First-principles data

Pd3 Ti1 Zn2 (P4/mmm) was studied in GAM, where its DOS near EF (about ±0.2 eV) equals 0.613 states/eV per atom, its spin polarization near the Fermi level equals -0.66 % and its highest spin moment of any atom equals 0.307 μ_B.
Ba2 F2 Fe2 O1 S2 (I4/mmm) was studied in DFT-LDA, where its DOS near EF (about ±0.2 eV) equals 0.593 states/eV per atom, its spin polarization near the Fermi level equals -49.41 % and its highest spin moment of any atom equals 3.259 μ_B.